First-principles data

With r²SCAN, we obtain for rhombohedral Co8Nb2TaTi (#160) (+3% biaxial strain parallel to (0001)) an average DOS within approximately ±0.4 eV of the Fermi level of 1.444 states/eV per atom, a strain energy of 30.61 meV per atom and an average of the two in-plane principal stresses (tension taken as positive) of 12.85 GPa.
Calculations on a sheet of MoReTe4 with PBE yield an average DOS within approximately ±0.2 eV of the Fermi level of 0.366 states/eV per atom.
Calculations on GaN (Fm-3m) (on the lattice of ScN) with SCAN (remark: doubtful) yield an average DOS within approximately ±0.2 eV of the Fermi level of 0.054 states/eV per atom.
With r²SCAN, we obtain for trigonal GaBiAg2O4 (#164) a unit cell dimension a of 3.247 Å, a c-axis lattice parameter of 12.96 Å, a mass density of 7.838 g cm⁻³ and an average distance from each atom to its closest neighbor of 2.110 Å.
Calculations on Heusler SnCo2Ti with r²SCAN (remark: doubtful) yield an average DOS within approximately ±0.2 eV of the Fermi level of 0.209 states/eV per atom and a near-EF spin polarization of 99.02 %.
Calculations on ScAlB2N4 (P3m1) with PBEsol yield an electron effective mass of 1.66 mₑ.
Calculations on CsCl-type PbTe (fixed InTe cell) with WC yield an average DOS within approximately ±0.2 eV of the Fermi level of 0.621 states/eV per atom and an avg. Fermi velocity vF of 6.908 10⁵ m/s.
Calculations on TiNbAlC (P-6m2) (+1% biaxial strain in the (0001) plane) with PET-MAD-S 1.6 (machine-learned potential) yield a volume per atom of 14 Å³/atom.
Calculations on a free-standing 2D crystal of TaWS3Se with PBEsol yield an average DOS within approximately ±0.2 eV of the Fermi level of 0.481 states/eV per atom.
With PBE+D3(BJ), we obtain for NbWSn2S8 (Cm) (+1% uniaxial strain along [100]) a theoretical bandgap of 0.0 eV.
Calculations on a sheet of SnS2 (+1.5% biaxial strain in its plane) with PBE yield an electron affinity (EA) of 5.3 eV.
Calculations on PbSnSSe (Pmm2) (-1.5% biaxial strain in the (001) plane) with PBEsol yield a theoretical bandgap of 0.0 eV.
Calculations on orthorhombic Ca3PSb (#25) with PBEsol yield a volume per atom of 34 Å³/atom.
Calculations on paraelectric hexagonal GaYO3 with TPSS (remark: doubtful: it includes the strain energy of another functional's geometry) yield a formation energy from the elements of -2.8 eV atom⁻¹.
Calculations on cubic CoVSi (#216) (+3% biaxial strain parallel to (001)) with GW (G0W0 from PBE) yield a theoretical minimum vertical band gap of 1.490 eV.
With GFN1-xTB (tight binding), we obtain for rhombohedral B2NP (#160) (remark: without LO-TO splitting) a highest optical phonon frequency at Γ of 953 cm⁻¹.
With PBE, we obtain for rhombohedral Ga3InP4 (#160) (uniaxial [1-100] strain of -2.4%) a unit cell dimension a of 3.907 Å, a c-axis lattice parameter of 39.18 Å, a mass density of 4.241 g cm⁻³, an average distance from each atom to its closest neighbor of 2.394 Å, a d_min(P–first shell) of 2.370 Å and a maximum distance from P to its first-shell neighbors of 2.567 Å.
With PBEsol, we obtain for tetragonal Ga2InP3 (#119) a bulk modulus K of 78 GPa.
With PBEsol, we obtain for trigonal Al2Ga4N5As (#156) an average DOS within approximately ±0.4 eV of the Fermi level of 0.102 states/eV per atom.
Calculations on tetragonal Ga4P3As (#115) (-0.8% biaxial strain parallel to (001)) with SevenNet-l3i5 (machine-learned potential) yield a strain energy of 0.887 meV per atom and an average of the two in-plane principal stresses (tension taken as positive) of -0.831 GPa.
Calculations on rutile-type CrO2 (-2.4% (110) biaxial strain, out-of-plane dimension fixed) with PET-OMat-S (machine-learned potential) yield a strain energy of 21.04 meV per atom and an average of the two in-plane principal stresses (tension taken as positive) of -15.10 GPa.
Calculations on tetragonal WMgSr2O6 with PBE yield an electron effective mass of 1.24 mₑ.
Calculations on GaB3P4 (P-43m) with WC yield a volume per atom of 14 Å³/atom.
With SCAN, we obtain for orthorhombic Hf2LaKO6 (#38) (remark: doubtful: it includes the strain energy of another functional's geometry) a formation energy from the elements of -3.7 eV atom⁻¹.
Calculations on Mg2CdSn5Se8 (Pm) with rev-vdW-DF2 yield a unit cell dimension a of 9.981 Å, a b of 4.136 Å, a c-axis lattice parameter of 11.29 Å, a mass density of 5.196 g cm⁻³, an average distance from each atom to its closest neighbor of 2.697 Å and a conventional-cell β of 108.1 degrees.
With PBE+U, we obtain for GdFe4Al8 (I4/mmm) an average DOS within approximately ±0.4 eV of the Fermi level of 0.563 states/eV per atom, a near-EF spin polarization of -30.21 % and a maximum local spin moment of 6.871 μ_B.
With SevenNet-0 (machine-learned potential), we obtain for trigonal Sn3Se2Te (#164) (+0.75% biaxial strain parallel to (0001)) (remark: without LO-TO splitting) a highest optical phonon frequency at Γ of 160 cm⁻¹.
Calculations on monoclinic Ta2O5 (#8) (uniaxial [001] strain of +4.5%) with PBE yield a maximum distance from Ta to its first-shell neighbors of 2.286 Å and a mean ε_trans of -1.005 %.
Calculations on hexagonal NiMnP (#189) (+1.6% biaxial strain parallel to (0001)) with LDA yield an average DOS within approximately ±0.2 eV of the Fermi level of 0.761 states/eV per atom, a near-EF spin polarization of -48.24 % and a maximum local spin moment of 2.736 μ_B.
With PBE+U, we obtain for rhombohedral Fe2Gd5B6 (#166) a maximum local spin moment of 7.030 μ_B.
With vdW-DF-C09, we obtain for orthorhombic Sn2PbBaO6 (#38) (-0.8% biaxial strain parallel to (001)) a strain energy of 1.663 meV per atom and an average of the two in-plane principal stresses (tension taken as positive) of -2.374 GPa.
Calculations on orthorhombic ZnBeO2 (#31) with optB88-vdW yield a theoretical minimum vertical band gap of 2.505 eV.